Calculated properties

Task: estimate the one-shot HSE06 on r2SCAN+rVV10 orbitals and geometries result for an isolated slab with 6 metal-atom layers built from bulk ferroelectric Pca21 Hf$_{0.5}$Zr$_{0.5}$O$_{2}$ in the (100) orientation (c-axis polarization, alternating hafnium and zirconium planes, HF uptake of 2 per 26 Å² per side) (remark: not checked against measurements).
Answer: surface formation energy (mean of both faces, relative to the crystal and free HF at 0 K) -0.8 J m⁻², excess energy over the bulk monoclinic (P21/c) polymorph and free HF molecules at 0 K -146.6 meV per cation, parent-crystal ΔE vs. bulk monoclinic (P21/c) 66.1 meV per cation and average adsorption energy E$_{ads}$ per HF molecule, referenced to the clean slab (negative if favourable) -1.793 eV

Task: estimate the LDA on r2SCAN+rVV10 geometries result for an isolated slab with 6 metal-atom layers built from bulk ferroelectric Pca21 ZrO$_{2}$ in the (111) orientation (1×2 slab, polar c axis, OH⁻ and H⁺ adsorbed on the positive and negative faces respectively, 2 of each per 92 Å² cell) (remark: not checked against measurements).
Answer: surface formation energy (mean of both faces, relative to the crystal and free H2O at 0 K) 1.1 J m⁻², excess energy over the bulk monoclinic (P21/c) polymorph and free H$_{2}$O molecules at 0 K 300.5 meV per cation, parent-crystal ΔE vs. bulk monoclinic (P21/c) 40.1 meV per cation and H$_{2}$O adsorption energy per pair of charges placed on the faces, relative to the clean slab (negative if exothermic) -2.689 eV

Q: What does r2SCAN+rVV10 give for a free-standing (001) film of 6 cation layers cut from β (C2/m) Ga2O3 (indexed on a 12.2 × 3.0 × 5.8 Å cell, at -2% biaxial strain, bare) (remark: not checked against measurements)?
A: The surface formation energy (mean of both faces, relative to the equally strained crystal) is 2.0 J m⁻², the energy relative to the bulk β (C2/m) phase without strain is 393.4 meV per cation, the energy of the equally strained crystal that it was cut from relative to the bulk β (C2/m) phase without strain is 20.6 meV per cation and the abs. face-to-face vacuum-level offset is 0.00 eV.

Task: estimate the r2SCAN+rVV10 result for a free-standing (111) film of 5 cation layers cut from cubic (Fm-3m) HfO2 (at -1.5% biaxial strain, bare, held to its symmetry) (remark: not checked against measurements; keeps its phase only while its symmetry is held).
Answer: surface formation energy (mean of both faces, relative to the equally strained crystal) 1.2 J m⁻², excess energy over the strain-free bulk monoclinic polymorph (P21/c) 537.2 meV per cation, excess energy over the most stable geometry identified for the same slab 20 meV per cation and abs. face-to-face vacuum-level offset 0.00 eV

Q: What does r2SCAN+rVV10//rev-vdW-DF2 give for tetragonal zirconium trialuminide(112) surface (space group #139) (outer planes as cut: AlZr/Al2/AlZr/Al2 at depths of 0.0/0.7/1.3/2.0 Å, axes: 4.0 × 4.0 × 17.3 Å) (remark: not checked against measurements)?
A: The surface formation energy (at mid-range chemical potentials) is 2.0 J m⁻².

Q: What does r2SCAN+rVV10 give for an unsupported (010) thin film of brookite-phase TiO$_{2}$ with 5 cation layers (clean slab, indexed to a 9.2 × 5.4 × 5.1 Å bulk cell) (remark: not checked against measurements)?
A: The surface formation energy (mean of both faces) is 1.3 J m⁻² and the abs. face-to-face vacuum-level offset is 0.00 eV.

Task: estimate the HSE06 on r2SCAN+rVV10 geometries result for a free-standing (110) film of 8 cation layers cut from zinc blende (F-43m) ZnO (clean slab, indexed to a 4.5 × 4.5 × 4.5 Å bulk cell) (remark: not checked against measurements).
Answer: surface formation energy (mean of both faces) 1.0 J m⁻², total energy with respect to the bulk wurtzite structure (space group P63mc) 255.9 meV per cation, energy of the crystal that it was cut from relative to the bulk wurtzite (P63mc) phase 22.5 meV per cation and abs. face-to-face vacuum-level offset 0.00 eV

Q: What does optB88-vdW//rev-vdW-DF2 give for the (100) surface of CoSi (space group P213) (outer planes as cut: Co/Si/CoSi/Co at depths of 0.0/0.1/0.9/2.2 Å) (remark: not checked against measurements)?
A: The surface formation energy is 1.9 J m⁻².